crystal	case	functional	remark	quadrupole coupling C_Q of ⁶⁷Zn [MHz]	field-gradient asymmetry η
low-density amorphous structure of InGaZnO₄ at 5.53 grams per cubic centimetre	Zn atom (with a share of the trapped electrons; neighbours O at 1.88 and 2.10 Å; nearest metal Ga at 2.50 Å; 1.52 Å from the defect) at an O vacancy (charge 0; the missing O was bonded to 2 In, 1 Ga and 1 Zn; nearest metals Zn at 1.5 Å, Ga at 1.6 Å, In at 2.3 Å, In at 2.6 Å and Zn at 3.8 Å)	DFT (r2SCAN)	such values missed their lab check; a learned potential made the glass	-43.2	0.89